Calculated properties

1. Cd6MgHg5S6Te6 (space group P31m): DFT-r2SCAN calculated band gap 0.00 eV
2. Ba$_{4}$HfO$_{16}$Si$_{4}$Zr (space group P4): DFT (LDA) hole mass (harmonic mean over directions) 2.706 m_e, energy of mixing from Ba2HfSi2O8 and Ba2ZrSi2O8 in the P4bm structure -0.042 meV/atom
3. CoNiGe2 (space group Pmc21), (010) surface, 6.0 Å film: PET-OMat-S (machine-learned potential) surface energy 1.77 J/m²
4. AlCTaTi (space group P$\bar{3}$m1), Nb-for-Ti substitution ($\mathrm{Nb_{Ti}}$), doped with 12.5% niobium: DFT-PBEsol density of states within about 0.4 eV of the Fermi level 0.323 states/eV per atom
5. MoW$_{7}$ (space group C2/m), Ta-for-W substitution ($\mathrm{Ta_{W}}$) (site 3 of 4), 1 of 21 replaced: LAK (remark: doubtful: it includes the strain energy of another functional's geometry) substitution energy -0.49 eV
6. NaBi (space group P4/mmm), (110) surface, 14.4 Å film: DFT-PBE (remark: doubtful) density of states within about 0.2 eV of the Fermi level 0.433 states/eV per atom
7. HfSSe (space group P2/m), neutral Hf vacancy ($\mathrm{V_{Hf}}$) (next to 2 S and 4 Se), 24-atom host supercell, chemical potentials taken from the elemental phases: PBE+D3(BJ) defect formation energy 7.75 eV
8. GeNiPd (space group P4/nmm), neutral Pd vacancy ($\mathrm{V_{Pd}}$), 24-atom simulation cell: DFT-PBE density of states within about 0.4 eV of the Fermi level 0.246 states/eV per atom
9. rock-salt CaTe (space group Fm-3m), (110) surface, 11.1 Å film: PBE+D3(BJ) ionization potential 4.19 eV
10. GaMgN (space group P4/nmm): DFT-PBEsol volume 12.5 Å³ per atom
11. Rh$_{2}$P (dirhodium phosphide) (space group Fm$\bar{3}$m), (111) surface, 9.5 Å slab: DFT-PBEsol density of states within about 0.2 eV of the Fermi level 0.431 states/eV per atom
12. AgAu$_{2}$CuNa$_{12}$O$_{8}$ (space group Amm2): MACE-MPA-0 (machine-learned potential) volume 18.3 Å³ per atom
13. MgSe$_{2}$Zn (space group R$\bar{3}$m), Cu-for-Zn substitution ($\mathrm{Cu_{Zn}}$), 1 of 7 replaced: DFT-PBEsol net spin moment of the cell 0.974 μB, largest spin moment on one atom 0.273 μB
14. Nb (space group Im-3m), (110) surface, 4.6 Å film: DFT-PBEsol density of states within about 0.2 eV of the Fermi level 1.331 states/eV per atom
15. Mg4SnGe (space group P4/mmm), N substituting for Ge, 1 in 4: DFT-PBEsol (remark: doubtful) substitution energy 1.13 eV
16. Sr$_{2}$GaTaO$_{6}$ (strontium gallium tantalate) (space group I4/m), F-for-O substitution ($\mathrm{F_{O}}$) (4-fold site), 1 of 18 replaced: DFT-r2SCAN net spin moment of the cell 1 μB